DFT results

Calculations on NaFeO2 in C2/m with GGA-PBEsol yield a highest spin magnetic moment among all atomic sites of 3.874 μ_B. As measured, NaFeO2 (β, Pna21) has an ordered moment of 4.2 μB (for Fe, 290 K). With GGA-PBEsol, we obtain for a neutral Hf vacancy in a sheet of hafnium(IV) telluride (36-atom supercell) a separation of the outermost nuclei along the surface normal of 3.581 Å, a mean outward NN displacement Δr around the defect of -0.035 Å and a displacement d<sub>max</sub> of the most displaced host atom of 0.072 Å. With PBE+D3(BJ), we obtain for a sheet of WMo2S3Se3 in Cm (2 layers) (remark: doubtful) an electron affinity χ of 3.7 eV. Calculations on a CrTiC<sub>2</sub>(11-20) slab in R-3m (thickness t = 8.8 Å) with r2SCAN+rVV10 (remark: doubtful: it includes the strain energy of another functional's geometry) yield an E<sub>surf</sub> of 3.2 J/m2. Calculations on a neutral As-on-N antisite in Al<sub>3</sub>N<sub>2</sub>As in Imm2 (30-atom supercell, elemental reference states) with MACE-MPA-0 (machine-learned potential) yield an E<sub>f</sub> of 3.5 eV. With PBE0, we obtain for a neutral C vacancy (site 1 of 2) in graphite (C) in P63/mmc (36-atom cell) (remark: doubtful: the moment doesn't fit the electron count, so bands are partly filled on this k-mesh) a theoretical HOMO-LUMO gap of 0.000 eV, a net spin magnetic moment per cell of 0.500 μ_B and a highest spin magnetic moment among all atomic sites of 0.188 μ_B. Calculations on Al<sub>2</sub>Ga<sub>2</sub>ZnPt in R3m with SevenNet-l3i5 (machine-learned potential) yield a mean atomic volume of 18 Å3/atom. With r²SCAN, we obtain for an ordered Ga<sub>0.2</sub>Al<sub>0.8</sub>As(100) slab in I-4 (thickness t = 18.0 Å) (remark: doubtful: it includes the strain energy of another functional's geometry) an E<sub>surf</sub> of 1.5 J/m2. Calculations on a neutral Sn self-interstitial in copper zinc tin sulphide in I-4 (32-atom supercell) with GGA-PBEsol (remark: doubtful) yield a theoretical largest E<sub>g</sub> near the Fermi energy of 0.454 eV and a theoretical HOMO-LUMO gap of 0.454 eV. With r²SCAN, we obtain for a neutral Si vacancy in FeSi-type ruthenium monosilicide (32-atom host supercell, Ru-rich regime) (remark: doubtful: it includes the strain energy of another functional's geometry) an E<sub>f</sub> of 1.4 eV. With GGA-PBE, we obtain for an ordered W<sub>0.25</sub>Mo<sub>0.75</sub>(010) slab in Cmmm (thickness t = 8.9 Å) a mean distance to the closest neighbouring atom of 2.670 Å, a distance between the top and bottom atomic planes of the slab of 6.580 Å and a shortest interatomic contact of 2.654 Å. Calculations on a substitutional Bi impurity at the Ge site (site 2 of 7) in Ge<sub>7</sub>C in P3m1 (x_Bi = 14.3%) with SCAN yield a density of states within about 0.4 eV of the Fermi energy of 0.260 states/eV per atom. Calculations on a substitutional S impurity at the F site in elpasolite cesium sodium yttrium fluoride in Fm-3m (x_S = 8.33%) with GGA-PBE yield a theoretical largest E<sub>g</sub> near the Fermi energy of 3.834 eV and a theoretical HOMO-LUMO gap of 0.416 eV. Calculations on InGaSSe in R3m with LDA (remark: doubtful: it includes the strain energy of another functional's geometry) yield a heat of formation of -0.6 eV per atom. With r²SCAN, we obtain for neutral H at an interstitial site in ordered Hf<sub>0.6</sub>Zr<sub>0.4</sub>N in R-3m (30-atom supercell) a displacement d<sub>max</sub> of the most displaced host atom of 0.165 Å. Calculations on a neutral Cl vacancy in K2PtCl4 in P4/mmm (28-atom cell) with LDA yield a net spin magnetic moment per cell of 0.998 μ_B and a highest spin magnetic moment among all atomic sites of 0.543 μ_B. With GGA-PBE, we obtain for a neutral O vacancy (site 1 of 4) in BaSrTi2O6 in P4mm (30-atom cell) a mean outward NN displacement Δr around the defect of 0.135 Å and a displacement d<sub>max</sub> of the most displaced host atom of 0.158 Å. Calculations on B3P2N in Cmc21 with GFN1-xTB (tight binding) yield a B<sub>0</sub> of 214 GPa. Calculations on Y<sub>2</sub>C<sub>2</sub>IBr in Cm with PBE+D3(BJ) yield an average interlayer spacing of 10.05 Å. Calculations on a substitutional C impurity at the N site in trigermanium tetranitride in I-43d (x_C = 12.5%) with r2SCAN+D3(BJ) (remark: doubtful) yield a net spin magnetic moment per cell of 1 μ_B and a highest spin magnetic moment among all atomic sites of 0.472 μ_B. Calculations on NbTa<sub>3</sub>Na<sub>4</sub>O<sub>12</sub> in Im-3m with SevenNet-0 (machine-learned potential) yield a B<sub>0</sub> of 190 GPa. Calculations on AlAg in P-6m2 with revPBE+D3(BJ) yield a density of states within about 0.2 eV of the Fermi energy of 0.236 states/eV per atom and an average Fermi velocity of 10.08 10⁵ m/s. Calculations on a Bi<sub>2</sub>OSe<sub>2</sub>(100) slab in P4/nmm (thickness t = 6.1 Å) with GGA-PBEsol yield an electron affinity χ of 4.8 eV. With GGA-PBEsol, we obtain for Remeika phase Sn<sub>13</sub>Co<sub>4</sub>La<sub>3</sub> a heat of formation of -0.5 eV per atom.